Computed values

We ran r2SCAN on r2SCAN+rVV10 geometries on the reaction Si-O + HBr → Si-Br + H-O of one molecule with one Si-O bond in MgSiO₃ with an amorphous structure (at one 1.64 Å bond picked for a low transition state, with the attacked Si bonded to 4 O, and the leaving O to 1 Si and 2 Mg at angles of 116° and 134° to the bond) (remark: not checked against measurements; a learned potential made the glass; other bonds change too; the search is unsure in glasses with a metal) and found that its energy of the molecule beside the bond before it reacts (relative to the free gas and the empty glass) is 1.43 eV. When a vacuum-separated HfO₂ (1̄11) slab containing 5 cation layers and constructed from the monoclinic structure (space group P21/c) (with 4 × (O replaced by 2 F) on each face per 44 Å² cell) is calculated with one-shot HSE06 on r2SCAN+rVV10 orbitals and geometries (remark: not checked against measurements), the change in ionisation energy from the bare film (from the bulk band edge, mean of both faces) is 2.39 eV. When H migration along the Ti-terminated Ir(111)/TiN(111) coincidence interface (matched at 16:13 surface cells, rotated by 13.9°, TiN strained by 0.8% and 0.8%) is calculated with r2SCAN meta-GGA (remark: this method missed its lab check; an idealized interface), the energy of the substitutional H above the most stable state of H there is 0.94 eV and the energy of the interstitial H above the most stable state of H there is 0.00 eV. We ran HSE06 ΔSCF on a Si atom (bonded to 3 Si at 2.35 to 2.48 Å; 2.1 Å from the defect's centre; 2.4 Å into the Si from the interface) at a Si vacancy (charge 0; 3.4 Å into the Si from the interface) in a stack of fully strained Si₀.₅Ge₀.₅ epilayer on (001)-oriented silicon (remark: atoms' shifts narrowly missed their lab check; one small model of the interface; the frozen core made Si's shifts 12% too large in test molecules) and found that its core-level Si 2p binding-energy shift (relative to the same atom without the defect) is 0.01 eV. We ran HSE06 ΔSCF on r2SCAN+rVV10 geometries on a Hf atom (bonded to 11 C and O, and to F of the surface) of intact adsorbed Hf(MeCp)2Me(OMe) on a-SiO₂ (4.1 F/nm²) (coverage 0.69 per nm²) (remark: its lab check passed, but had no case like this; one small patch, and a learned potential made the glass; the surface is metastable, as it has a lower form; partly dissociated, with a bond stretched by over 18%; its calibration, in a metal, may not carry over; less sure for a transition metal in a compound) and found that its core-level Hf 4f7/2 binding energy (from the vacuum level of the adsorbate-free surface, calibrated to one measured line) is 21.71 eV. We ran harmonic transition-state theory on RPBE//rev-vdW-DF2 on the reaction RuH2(PF3)4* → RuH2(PF3)3* + PF3* on Al-terminated RuAl(100) precovered with 13.6 H per nm² (1.61 nm² cell) (remark: any barrier to entering the layer is left out; only an estimate, as no saddle converged; may be too fast, as any rise to the separated fragments isn't counted) and found that its log10 of the reaction probability per collision from the gas (300 °C, if the layer doesn't block it) is -13.2. When Co_{Y} in cubic yttrium sesquioxide (Ia3̄) (on the Y site with 6 O neighbours at a mean 2.28 Å, net spin 4 μB at charge 0 and 3 μB at charge -1) is calculated with DD-r2SCAN + one-dimensional multiphonon theory with HSE06 coupling (remark: a real capture probably passes through an excited state; the host also self-traps holes; such values missed their lab check badly, and real capture can be far faster), the direct multiphonon capture cross-section at 300 K (hole capture at charge -1) is 1.9e-17 cm². We ran r2SCAN+rVV10 on layered hexagonal phase of AlN containing magnesium at 8.33% and vanadium at 4.17% of the cation sites, constrained to stay flat (stress-free, one quasi-random Al42Mg4V2N48 cell) (remark: not checked against measurements) and found that its energy relative to the wurtzite phase is 165.6 meV per formula unit. When the first intermediate in the cleavage of the Ta–O bond of the Ta₂O₅ cluster model TaO(OH)₂-OTaO(OH)₂ by HF₂⁻ in water (3 further explicit waters, etchant at 1 mol/L, a path on which the metal first binds the new group; at this point: with the bond whole and a new group other than water on the metal) is calculated with ωB97M-V/SMD//B3LYP-D4, the Ta-O Wiberg bond order (bond to the leaving group) is 0.48. When a Ga atom (bonded to 5 O; 3.78 Å from the defect) at an O vacancy with one H 3.0 Å away (charge -1; as H on metal; the missing O was bonded to 2 Ga and 1 Zn; the metals nearest to the vacant site are Zn at 1.8 Å, In at 2.0 Å, In at 2.5 Å, Ga at 3.3 Å and Ga at 3.5 Å) in amorphous mixed oxide of indium, gallium and zinc in the atomic proportions 2:3:1 is calculated with HSE06 on r2SCAN geometries (remark: such values missed their lab check; a learned potential made the glass; metals trap two of the electrons, and in HSE06 such forms are almost never as stable as charge +1; includes a lasting rearrangement of the glass), the quadrupole coupling C_Q of ⁷¹Ga is -15.9 MHz. We ran r2SCAN on PBEsol geometries on Ru randomly substituted for Mo in cubic molybdenum (Mo) (Im3̄m) (6.0 per 100 lattice sites) and found that its rough share of the projected density of states at the Fermi level (on Mo) is 87 % and its rough share of the projected density of states at the Fermi level (on Ru) is 13 %. We ran HSE06 hybrid DFT on the Zn_{Si}–Zn_{Si} pair in elemental silicon-I (in its lowest form at each charge) and found that its transition level above valence band (-1/-2) is 0.58 eV, its pressure coefficient of the transition level's height above the valence band (-1/-2) is 3 meV/GPa and its pressure coefficient of the transition level's depth below the conduction band (-1/-2) is -20 meV/GPa.